Calculated properties

Q: What does DFT-LDA give for Zr2N2O (I4/mmm) (remark: doubtful: it includes the strain energy of another functional's geometry)?
A: The formation energy is -2.43 eV/atom.

Q: What does DFT-LDA give for Hf2CrN (R-3m) (remark: doubtful: it includes the strain energy of another functional's geometry)?
A: The formation energy is -0.65 eV/atom.

Task: estimate the PET-MAD-S 1.6 (machine-learned potential) result for FrCsBr2Cl2 (P-1).
Answer: formation energy -1.65 eV/atom

Task: estimate the DFT (PBEsol) result for InGaAl2O6 (R-3).
Answer: formation energy -2.31 eV/atom

Q: What does rMS-RPBEl give for MgTiAu4 (Cmmm) (remark: doubtful: it includes the strain energy of another functional's geometry)?
A: The formation energy is -0.57 eV/atom.

Task: estimate the DFT (r2SCAN) result for ZrTiAs2 (P-3m1).
Answer: formation energy -0.98 eV/atom

Task: estimate the SCAN+rVV10 result for ScZrV2Bi2 (I4mm).
Answer: formation energy -0.29 eV/atom

Q: What does rev-vdW-DF2 give for In6P5Sb (P3m1) (remark: doubtful: it includes the strain energy of another functional's geometry)?
A: The formation energy is -0.13 eV/atom.

Task: estimate the hybrid DFT (HSE06) result for CdSiN2 (R-3m) (remark: doubtful: it includes the strain energy of another functional's geometry).
Answer: formation energy 0.52 eV/atom

Q: What does PET-OMAD-S (machine-learned potential) give for Pd6SnPb (Fm-3m)?
A: The formation energy is -0.42 eV/atom.

Q: What does hybrid DFT (HSE06) give for LiSi2P3 (Imm2)?
A: The formation energy is -0.35 eV/atom.

Task: estimate the r²SCAN+D3(BJ) result for ScSI (R-3m).
Answer: formation energy -1.95 eV/atom

Q: What does DFT (PBEsol) give for Ba2PdGe (Amm2)?
A: The formation energy is -0.59 eV/atom.

Q: What does RPA@r²SCAN give for HfPdPb (F-43m)?
A: The formation energy is -0.51 eV/atom.

Task: estimate the MS1 result for RaIn2Br6 (R3) (remark: doubtful: it includes the strain energy of another functional's geometry).
Answer: formation energy -1.31 eV/atom

Q: What does PET-MAD-S 1.6 (machine-learned potential) give for Fr2Na3ICl4 (Cm)?
A: The formation energy is -1.99 eV/atom.